GaN, Mn_Ga defect, charge -1, spin 5/2, about C3v symmetry, nucleus: Ga with 4 N at 1.91 to 1.97 Å, 3.18 Å from the atom with the most spin, mean of 3 alike / r²SCAN on HSE06 geometries (remark: the isotropic part lacks core polarization; in a test radical the isotropic part was over 25% off the all-electron value) / ⁶⁹Ga isotropic hyperfine coupling 9.42 MHz / anisotropic part (A∥ − a_iso)/2 of the ⁶⁹Ga hyperfine interaction 0.59 MHz